Calculations on tungsten mononitride (WN) (No. 109) with HSE06 hybrid DFT yield an electronic density of states near the Fermi level (within about 0.4 eV) of 0.306 states/eV per atom.

Calculations on the CdZn2Te3(100) surface (No. 36) (thickness t = 13.1 Å) with HSE06 hybrid DFT yield a ⟨dNN⟩ of 2.650 angstrom, a separation of the film's two opposite outermost atomic planes of 11.63 angstrom and a minimum interatomic distance of 2.579 angstrom.

With vdW-DF-C09, we obtain for Ba2MgAu (No. 160) an electronic density of states near the Fermi level (within about 0.2 eV) of 0.721 states/eV per atom and an average band velocity magnitude at EF of 4.349 10⁵ m/s.

With r2SCAN meta-GGA, we obtain for Fe3Pt2Ni (No. 123) an electronic density of states near the Fermi level (within about 0.2 eV) of 0.686 states/eV per atom, a spin polarization P close to the Fermi level of -59.53 % and a maximum site-projected spin moment of 3.248 μB.

With HSE06 hybrid DFT, we obtain for the neutral point defect V_Cs in caesium manganese bromide (CsMnBr3) (No. 194) (supercell size: 30 atoms) (remark: not the ground state) a theoretical largest gap near EF of 3.327 eV, a total magnetization of the cell of 29 μB and a maximum site-projected spin moment of 4.498 μB.

With r2SCAN meta-GGA, we obtain for the point defect Mn_Ta in γ′-TaCo3 (1/8 substitution) an electronic density of states near the Fermi level (within about 0.4 eV) of 0.710 states/eV per atom, a spin polarization P close to the Fermi level of -74.83 %, a total magnetization of the cell of 21.94 μB and a maximum site-projected spin moment of 3.555 μB.

With WC, we obtain for the point defect Ag_Mo in ordered TaW0.5Mo0.5 (No. 216) (1/8 substitution) an electronic density of states near the Fermi level (within about 0.4 eV) of 0.720 states/eV per atom.

Calculations on MnBeSe2 (No. 115) with HSE06 hybrid DFT yield a maximum site-projected spin moment of 4.496 μB.

With SevenNet-0 (machine-learned potential), we obtain for the neutral point defect H_i in Hf3GeO8 (No. 10) (pure-element reservoirs, 24-atom supercell) an E_f of 0.72 eV.

Calculations on the (100) surface of Cs2UO4 (I4/mmm) (8.7 Å film) with MACE-MPA-0 (machine-learned potential) yield a surface formation energy of 0.51 J/m2.

Calculations on the point defect Ca_Ga in hexagonal gallium monosulfide (1/16 substitution) with rVV10 yield a total magnetization of the cell of 1 μB and a maximum site-projected spin moment of 0.146 μB.

Calculations on the neutral point defect As_Ga (site 1 of 3) in InGa3Al4As8 (No. 6) (pure-element reservoirs, 32-atom supercell) with r2SCAN meta-GGA yield an E_f of 2.17 eV.

Calculations on the YGe3(110) surface (No. 63) (thickness t = 7.8 Å) with HSE06 hybrid DFT yield an electronic density of states near the Fermi level (within about 0.2 eV) of 0.444 states/eV per atom.

With vdW-DF-C09, we obtain for the LaYAuZn(110) surface (No. 99) (thickness t = 5.1 Å) (remark: doubtful: it includes the strain energy of another functional's geometry) a surface formation energy of 1.40 J/m2.

Calculations on the point defect Al_Pt in L12 Pt3Sn (No. 221) (1/24 substitution) with DFT-LDA yield an electronic density of states near the Fermi level (within about 0.4 eV) of 0.389 states/eV per atom.

With SevenNet-l3i5 (machine-learned potential), we obtain for the neutral point defect V_Ni in ScCo2NiC (No. 123) (pure-element reservoirs, 30-atom supercell) an E_f of 0.86 eV.